## La₂Ir₃NiP₄ (P-4m2, no. 115), shear strain of +2.4% between the [110] and [001] directions
SCAN+rVV10 results
theoretical energy gap: 0.0 eV